crystal; system; method; remark; result
interstitial hydrogen at the (110) twin boundary in NiSi (MnP structure type); Γ = 1/0.68 atoms/nm²; DFT-PBEsol; "not checked against measurements; the fracture surfaces are metastable"; Rice-Wang change in work of separation per solute atom, solute at its most stable site on either fracture surface (negative if embrittling) -1.40 eV
Mo on a Ni site at the Σ9 (221)[1-10] symmetric tilt grain boundary of CsCl-structured NiAl; Γ = 1/0.74 atoms/nm²; DFT (r2SCAN); "not checked against measurements; the cut leaves faces that lie above the crystal's plain ones"; "Rice-Wang change in work of separation per solute atom, solute at its most stable site on either fracture surface (negative if embrittling) 0.34 eV; Δ(2γ_int), solute at its most stable site on either fracture surface 0.07 J/m^2; surface binding energy of the solute with respect to a substitutional site in bulk NiAl, most stable site on either fracture surface, negative for binding -0.17 eV"
Ti on a Ru site at the Σ9 (221)[1-10] symmetric tilt grain boundary of CsCl-structured RuAl; Γ = 1/0.80 atoms/nm²; DFT-PBEsol; "not checked against measurements; the fracture surfaces are metastable"; Rice-Wang change in work of separation per solute atom, solute at its most stable site on either fracture surface (negative if embrittling) -0.74 eV
gold at the coincidence-lattice interface of molybdenum (110) with the nitrogen-terminated (111) face of TiN; one impurity atom per 0.98 nm², near-coincidence match of 14:13 surface cells, in-plane rotation 0.8°, misfit accommodated by straining TiN 0.2% and -2.7%; DFT-PBEsol; "the same calculation in r2SCAN missed its lab check; an idealized interface, with no sites tried inside the TiN; the fracture surfaces are metastable"; free-surface minus interface segregation energy per solute atom (Rice-Wang, negative = embrittling), with the solute on the Mo fracture surface -1.46 eV
B_i at the (211) twin in C11b MoSi₂; Γ = 1/0.85 atoms/nm²; DFT-PBEsol; not checked against measurements; effect of solute on work of separation, per solute atom, Rice-Wang (positive = cohesion-enhancing, negative = embrittling), without solute rearrangement to other surface sites -0.09 eV
W at the Σ11 (332)[1-10] symmetric tilt grain boundary in fcc Cu; one solute atom per 1.20 nm²; DFT-PBEsol; only its sign in r2SCAN was checked against measurements; effect of solute on work of separation, per solute atom, Rice-Wang (positive = cohesion-enhancing, negative = embrittling), without solute rearrangement to other surface sites 0.80 eV
Mn at the coincidence interface of Mo(110) with two sheets of graphene; one solute atom per 1.12 nm², matched at 16:22 surface cells, rotated by 6.2°, graphene strained by -0.1% and -2.6%; rev-vdW-DF2; "the same calculation in r2SCAN missed its lab check; an idealized interface, with no sites tried inside the graphene"; free-surface minus interface segregation energy per solute atom (Rice-Wang, negative = embrittling), with the solute on the Mo fracture surface 0.00 eV
Sn at the Σ3 (112)[1-10] symmetric tilt grain boundary in bcc W; one solute atom per 0.74 nm²; RPBE; only its sign in r2SCAN was checked against measurements; Rice-Wang change in work of separation per solute atom, solute at its most stable site on either fracture surface (negative if embrittling) -3.00 eV
Pt at the Σ19 symmetric tilt grain boundary of bcc Mo with boundary plane (116) and tilt axis [1-10]; Γ = 1/0.61 atoms/nm²; DFT (r2SCAN); only its sign was checked against measurements; "effect of solute on work of separation, per solute atom, Rice-Wang (positive = cohesion-enhancing, negative = embrittling), without solute rearrangement to other surface sites -0.23 eV; change in work of separation per unit area (solute left in its as-cleaved position) -0.06 J/m^2"
Mg on Al sites at the (211) twin boundary in θ-CuAl₂; Γ = 1/0.74 atoms/nm²; RPBE; not checked against measurements; Rice-Wang change in work of separation per solute atom, solute at its most stable site on either fracture surface (negative if embrittling) -0.07 eV
interstitial C at the coincidence interface of tetragonal MoSi2(110) with O-terminated α-quartz SiO2(0001); one solute atom per 1.59 nm², matched at 9:7 surface cells, rotated by 19°, SiO2 strained by 4.4% and 4%; DFT (r2SCAN); "this method missed its lab check; an idealized interface, with no sites tried inside the SiO2; the partner has distorted; the conductor would break within itself first; the fracture surfaces are metastable; the bare oxygen-rich face may have a lower form"; "solute-induced change in the work of separation per solute atom in the Rice-Wang model, solute on the MoSi₂ side after fracture (negative = embrittling) -0.04 eV; areal change in work of separation caused by the solute (negative if embrittling), solute on the MoSi₂ fracture surface 0.00 J/m^2"
Zr at the Rh(111)/TiN(111) coincidence interface with Ti-terminated TiN; one impurity atom per 1.00 nm², near-coincidence match of 16:13 surface cells, in-plane rotation 13.9°, misfit accommodated by straining TiN -0.4% and -0.4%; DFT (r2SCAN); "this method missed its lab check; an idealized interface, with no sites tried inside the TiN; the conductor would break within itself first"; "solute-induced change in the work of separation per solute atom in the Rice-Wang model, solute on the TiN side after fracture (negative = embrittling) 2.92 eV; areal change in work of separation caused by the solute (negative if embrittling), solute on the TiN fracture surface 0.47 J/m^2"